Simulation summary

Hf2Sn3S4Se6 (P3m1), -0.75% biaxial strain in the (0001) plane by r2SCAN+D3(BJ) -> a-axis length 3.707 Å, lattice constant c 30.66 Å, density 5.988 g/cm3, mean nearest-neighbour distance 2.624 Å, minimum distance from Hf to its nearest neighbors 2.554 Å, maximum distance from Hf to its first-shell neighbors 2.654 Å